N on Si's site with added H near the interface of nitrided SiO2 on Si(001), 7.6 Å into the Si from interface 1
functional: HSE
remark: one site in one model; shallow levels aren't counted; the passivant doesn't stay bonded at the defect
defect charge stable across the Si bandgap: 0.00 e

scission of surface-bound HCOOH into surface-bound HCO and OH on Mo(110) predosed with O to 10.7 atoms/nm², 1.12 nm² cell
functional: harmonic transition-state theory on r2SCAN+rVV10//rev-vdW-DF2
remark: the same calculation in rev-vdW-DF2 missed its lab check on clean surfaces' barriers; the layer has a lower arrangement that the search missed; the barrier may be far too high, as the path may not begin at the reactant's lowest pose; counts from the reactant's rearranged layer; the top may be too high, as its layer is in a higher form than the reactant's; any barrier to entering the layer is left out
log10 of the reactive sticking coefficient at 300 °C, neglecting site blocking by the layer: 0.0

unsupported (101) slab of rutile SnO2 (space group P42/mnm) containing 2 cation layers, bare
functional: one-shot HSE06 on r2SCAN+rVV10 orbitals and geometries
remark: this method missed its lab check; the k-mesh can miss a band edge
ionisation energy from the bulk band edge (mean of both faces): 8.78 eV

MgO (Fm-3m), Pb on Mg's site, neutral
functional: HSE06 (partly with r2SCAN force constants) + T-matrix
remark: not checked against measurements
minimum resonant phonon-scattering frequency, sharp or broad, from the phase shifts δ(ω): 3.0 THz

first transition state in the aqueous cleavage of the Si-C bond of Si(OH)3-C6H5 (a cluster model of a low-k film, as made or after a plasma) by HF, 3 further explicit waters, etchant at 1 mol/L, direct path with no adduct; at this point: H transfer
functional: B3LYP-D4/C-PCM
Si–C(leaving group) distance: 1.943 angstrom
modulus of the imaginary frequency ω_i: 465 1/cm

bare Ir(111), ordered monolayer of the phosphonic acid C6H2F5O3P (R-PO(OH)2 → RPO3H* + ½ H2, R = pentafluorophenyl), 2.62 molecules per nm², 1 per cell
functional: BEEF-vdW on rev-vdW-DF2 geometries
remark: not checked against measurements
work function Φ of the uncoated substrate: 5.71 eV

oxidation of the Si-H bond of Si(SiH3)F2-H by peracetic acid in HF-containing aqueous solution, Si(SiH3)F2-H modelling Si, 3 further explicit waters, etchant at 1 mol/L, its parts already together, multistep oxidation
functional: ωB97M-V/C-PCM//B3LYP-D4
remark: this method missed its lab check
Δ‡G at 25 °C (greatest increase from the reactants or any preceding local minimum): 88.1 kJ/mol
log10 of the pseudo-first-order Eyring rate constant per bond in s⁻¹ at 25 °C and 1 mol/L preassociated etchant: -2.6

zinc blende boron phosphide (No. 216), F_P defect, charge -1, 1 unpaired electron, F relaxed off the site
functional: HSE
remark: from a small supercell, whose images affect the defect strongly
shortest F–B distance among the neighbors of F and of its initial site: 1.40 angstrom
F–B bond-stretching force constant (closest B atom among the neighbours of F and of its original site): 21.6 eV/Å²
interatomic distance from F to its 2nd nearest B among the neighbours of F and of its original site: 2.47 angstrom
F–B stretching force constant for the 2nd nearest B atom among the neighbors of F and of its initial site: 1.4 eV/Å²
interatomic distance between F and the 3rd through 4th nearest of the boron atoms neighboring it or its unrelaxed position: 2.50 angstrom
F–B bond-stretching force constant (3rd to 4th closest B atoms among the neighbours of F and of its original site): 1.1 eV/Å²

the reaction AlH(Me-amd)* → AlH* + Me-amd* on Al/Ru-terminated RuAl(110), Me-amd: N,N'-dimethylacetamidinate
functional: optB88-vdW//rev-vdW-DF2
remark: the same calculation in rev-vdW-DF2 missed its lab check; only an estimate, as no saddle converged
E_a from the adsorbed reactant: 1.05 eV

Zn-W co-doped wurtzite GaN with 6.25% Zn and 2.08% W on the cation sites, stress-free, one quasi-random Ga44Zn3WN48 cell, uniform polarization reversal through the layered hexagonal structure
functional: HSE06 on r2SCAN+rVV10 geometries
remark: not checked against measurements
energy barrier for polarization reversal: 431.0 meV per formula unit

wz-GaN with a cation-site In concentration of 8.33%, (0001) film at 0% biaxial strain, one quasi-random Ga44In4N48 cell, uniform polarization reversal through the layered hexagonal structure
functional: LDA
remark: not checked against measurements
energy barrier for polarization reversal: 570.0 meV per formula unit
relative energy of the reversed state (initial state = 0, dopants not redistributed): 0.0 meV per formula unit
c-axis spontaneous polarization, half the polarization change on switching: 133.8 μC/cm²

hexagonal 2H-MoTe2 (P63/mmc) with Mo sites 3.12% occupied by V (4.1×10²⁰ dopants/cm³), bulk layered crystal, periodic array of neutral dopants, at the undoped r2SCAN+rVV10 lattice
functional: r2SCAN+rVV10
remark: not checked against measurements; rough, as the carriers share unlike valleys
⟨Δa/a⟩ expected on full cell relaxation: -0.081 %
c-axis lattice strain upon cell relaxation: -0.490 %
basal-plane strain upon cell relaxation: 0.123 %
lattice strain Δa/a_0 normalised by the number of dopant atoms per unit volume: -2.01 Å3
theoretical bandgap variation arising from impurity-induced lattice strain alone: -0.029 eV

a 7-layer stack of MoS2 in AbA BcB CaC AbA BcB CaC AbA stacking, sites lettered from the bottom, anions in capitals
functional: rev-vdW-DF2
remark: not checked against measurements; this method probably binds layers somewhat too strongly
binding energy per interface between layers: 22.67 meV/Å²

aminated monoclinic HfO2(001), with 3.8 bridging NH2 and 3.8 bridging OH per nm², after adsorbing 7.6 HF per nm², removal of one surface atom as HfF4(g), 1.05 nm² cell
functional: RPBE//r2SCAN+rVV10
remark: not checked against measurements; a rebuilt layer, which a real surface needn't reach; an upper bound; the starting surface has a lower form
E_removal (easiest site found, any ligands from the surface): 2.50 eV

amorphous Ga2O3, O atom (neighbours Ga at 1.86 Å (which has 4 O), Ga at 1.87 Å (4 O), Ga at 1.92 Å (4 O); 2.36 Å from the defect) at an O vacancy (charge 0; the missing O was bonded to 3 Ga; nearest metals Ga at 1.6 Å, Ga at 1.8 Å, Ga at 2.1 Å, Ga at 3.1 Å and Ga at 3.3 Å), 1 eV broadening, energy scale calibrated to ZnO's measured peak
functional: r2SCAN with half a core hole
remark: such values missed their lab check; a learned potential made the glass
O K-edge absorption onset at a cross section of 0.25 Mb: 532.16 eV
O K-edge XAS centroid (528–548 eV): 539.30 eV
energy of the 1st of 6 peaks in the oxygen K-edge X-ray absorption spectrum: 533.5 eV
O K-edge XAS peak position (peak 2 of 6): 535.2 eV
hν at O K-edge XAS peak 3 of 6: 537.1 eV
O K-edge NEXAFS peak position (4th of 6): 539.5 eV

4H-silicon carbide (No. 186), nearest-neighbor Al_Si–Be_Si pair, 4H polytype, charge -1, spin 1, on the hexagonal site of Si and the hexagonal site of Si, about C1 symmetry, nucleus: Al with 4 C at 1.96 to 2.01 Å, part of the defect, 3.63 Å from the atom with the most spin
functional: HSE
remark: the ground state is unsure
aluminum-27 nuclear quadrupole coupling eQV_zz/h: 6.60 MHz
nuclear quadrupole coupling asymmetry η: 0.42
net unpaired spin inside the atomic Voronoi polyhedron: 0.032 electrons
net s-electron spin within the atom's projector augmented-wave sphere: -0.002 electrons
N_p↑ − N_p↓ in the atom's PAW sphere: 0.019 electrons
d contribution to the site's PAW-sphere spin magnetisation: 0.011 electrons

gaseous SbHF, name: fluorohydridoantimony
functional: binary-encounter-Bethe (BEB) theory on Hartree-Fock orbitals with an ωB97M-V threshold
remark: this method missed its lab check
peak total electron-impact ionisation cross-section: 5.52 Å²

amorphous SiO2 with one OH group to six Si (modelled as Si36O75H6), reaction Si-OH + HBr → Si-Br + H2O of one molecule with one Si-OH bond, at one 1.62 Å bond picked for a low product, with the attacked Si bonded to 4 O, and the leaving O to 1 H and 1 Si at an angle of 118° to the bond
functional: r2SCAN+rVV10
remark: not checked against measurements; the glass is a bond-switching model
energy of the unreacted molecule adjacent to the bond vs. the isolated molecule and guest-free glass: -0.56 eV

a-Ga-Zn-O (cation ratio Ga:Zn = 5:1), Ga atom (bonded to 4 O and 1 H; to 5 O without the defect; 1.74 Å from the defect) at interstitial H (charge -1; as H on metal; nearest metals Zn at 1.7 Å, Ga at 1.7 Å, Zn at 2.5 Å, Ga at 2.9 Å and Ga at 3.1 Å)
functional: LAK on r2SCAN geometries
remark: such values missed their lab check; a learned potential made the glass; usually not the lowest form at this charge
⁷¹Ga quadrupole coupling C_Q (eQV_zz/h): -25.0 MHz

α-PbO2-type TiO2 with 1 Ga for Ti and 1 P for Ti in 16 formula units, lowest arrangement found, stress-free
functional: HSE06 on r2SCAN+rVV10 geometries
remark: the same calculation in r2SCAN+rVV10 missed its lab check; the rutile cell can't hold a distortion that may lower it; these methods wrongly put other TiO2 phases below rutile; the α-PbO2-type cell's phonons weren't tested
total energy with respect to the rutile phase: 25.9 meV per formula unit

α-quartz SiO2 (P3221), Zr on Si's site next to interstitial Cu, charge 0, spin 1/2, about C1 symmetry, nucleus: Cu with 3 O at 2.13 to 2.44 Å and 1 Zr at 2.61 Å, part of the defect and with the most spin
functional: DD-PBE0 on HSE06 geometries
remark: transition-metal guests' couplings missed their lab check; this charge is never the stable one; much of the isotropic part may be the PAW potential's error; the orbital term is left out, and may be large
isotropic hyperfine coupling constant a_iso for ⁶³Cu: 3845 MHz

amorphous InGaZnO4 of low density (4.75 g/cm³), Ga atom (with a share of the trapped electrons; neighbours O at 1.82, 1.86 and 1.91 Å; nearest metal In at 2.63 Å; 1.71 Å from the defect) at an O vacancy (charge 0; the missing O was bonded to 2 In and 1 Ga; nearest metals In at 1.5 Å, Ga at 1.7 Å, Zn at 2.5 Å, In at 2.7 Å and Ga at 3.0 Å)
functional: r2SCAN ΔSCF
remark: not checked against measurements; a learned potential made the glass; includes a lasting rearrangement of the glass
Ga 2p core-level shift (CLS) from the mean Ga binding energy in the pristine film: -0.29 eV

monoclinic zirconia (No. 14), nearest-neighbor Cl_O–Mg_Zr pair, charge -2, spin 1/2, on the O site with 3 Zr at a mean 2.09 Å, about C1 symmetry, nucleus: Zr with 7 O at 2.05 to 2.29 Å, 3.29 Å from the atom with the most spin
functional: HSE
net unpaired spin inside the atomic Voronoi polyhedron: 0.037 electrons
net s-electron spin within the atom's projector augmented-wave sphere: 0.002 electrons
d contribution to the site's PAW-sphere spin magnetisation: 0.025 electrons

Si–Si bond-breaking reaction of F⁻ with Si(OH)3-Si(GeH3)3, a cluster model for SiGe, in water, 3 further explicit waters, etchant at 1 mol/L, associative path
functional: ωB97M-V/SMD//B3LYP-D4
remark: this method missed its lab check
electronic energy of the entrance-channel complex relative to the separated-reactant asymptote: -63.0 kJ/mol
ΔE‡_el (separated reactants → TS1, Si-F bond formation): -45.8 kJ/mol
relative electronic energy of the first intermediate (adduct, separated reactants = 0): -61.1 kJ/mol
TS2 electronic energy referenced to the free reactants (Si-Si bond-breaking step): -45.1 kJ/mol
electronic energy ΔE of intermediate 2 (after bond scission, with a new group bound to the centre) referenced to the free reactants: -84.0 kJ/mol
electronic energy ΔE of the third TS (transfer of H) measured from the isolated reactants: -55.3 kJ/mol

α-alumina (No. 167), nearest-neighbor C_Al–F_O pair, charge +3, spin 1/2, about C1 symmetry, nucleus: O with 3 Al at 1.80 to 1.85 Å, 2.65 Å from the atom with the most spin
functional: r2SCAN on HSE06 geometries
¹⁷O NQCC: 3.59 MHz
net unpaired spin inside the atomic Voronoi polyhedron: 0.045 electrons

clean platinum (111) surface, ordered monolayer of the sulfonic acid C18H38O3S (R-SO3H → RSO3* + ½ H2, R = octadecyl), 3.75 molecules per nm², 1 per cell
functional: rev-vdW-DF2
N_gauche in the tails: 0 per cell
average number of bonds to the surface: 2 per molecule
mean O_ads–Pt_surf bond length: 2.14 angstrom

ordered In0.5Al0.5P (No. 115), As_In defect, in the growth that favours it most, with chemical potentials relative to the elements of -0.02 eV for As and -0.76 eV for In
functional: r2SCAN with HSE06 band edges
remark: not checked against measurements
ΔE_f(q = +2) with the Fermi energy at the VBM: -0.09 eV
ΔE_f(q = +1) with the Fermi energy at the VBM: 0.53 eV
ΔE_f(q = 0) with the Fermi energy at the VBM: 1.59 eV
ΔE_f(q = -1) with the Fermi energy at the VBM: 3.71 eV
ΔE_f(q = -2) with the Fermi energy at the VBM: 5.91 eV
formation energy with the Fermi level at midgap: 1.59 eV

Ga-substituted ZnO in the zinc blende structure, 8.33% of cation sites, charge-balanced by empty cation sites (4.17% of cation sites), stress-free, one quasi-random Zn42Ga4O48 cell
functional: r2SCAN+rVV10
mean atomic charge of Zn from Bader analysis: 1.28 e
mean atomic charge of Ga from Bader analysis: 1.91 e
mean atomic charge of O from Bader analysis: -1.28 e

cell of 16 CaO formula units in the NaCl structure with 1 Ba substituting for Ca, stress-free, space group Im-3m, pseudocubic axes a ≤ b ≤ c
functional: LDA
remark: the same calculation in r2SCAN+rVV10 missed its lab check
wavenumber of the soft transverse optical phonon polarised along a: 106 1/cm
ω_soft (E ∥ b): 106 1/cm
soft-mode wavenumber along c: 106 1/cm
soft-mode fraction of the ionic dielectric constant along a: 0.11
relative contribution of the soft mode to the lattice dielectric constant along b: 0.11
fractional soft-mode contribution to ε_ion along c: 0.11

clean Si(001)-2×1, reaction GeH3SiH3(g) → GeH2SiH3* + H* (dissociative adsorption) at neighbouring atoms of two dimers in one row (bare Si and bare Si), 2.36 nm² cell
functional: transition-state theory on r2SCAN+rVV10
remark: this method missed its lab check on barriers
base-10 logarithm of the forward reaction rate constant (s⁻¹) from the adsorbed complex at 800 °C: 10.7
base-10 logarithm of the forward reaction rate constant (s⁻¹) from the adsorbed complex at 1000 °C: 10.9

zinc blende gallium phosphide, nearest-neighbor Si_Ga–V_Ga pair, charge -1, spin 1/2, about C1 symmetry, nucleus: Si with 4 P at 2.22 to 2.30 Å, part of the defect, 4.54 Å from the atom with the most spin
functional: r2SCAN on HSE06 geometries
remark: the isotropic part lacks core polarization
²⁹Si Fermi contact term: 2.26 MHz
anisotropic part b of the silicon-29 hyperfine interaction (where A∥ = a + 2b): -0.19 MHz

vanadium disilicide (No. 180), random distribution of silicon vacancies, 12.2 per 100 lattice sites, or 18% of the Si sites, begun with parallel moments, atoms at rest, averaged over directions
functional: PBEsol + Kubo-Greenwood
remark: the host has few or slow carriers, so it may be off severalfold; the lattice partly rebuilt itself on relaxing; a cell changed shape, which a film might not allow
spin-resolved residual resistivity for spin aligned with the starting magnetization: 410 μΩ·cm
spin-down residual resistivity (spin antiparallel to the initial moments): 410 μΩ·cm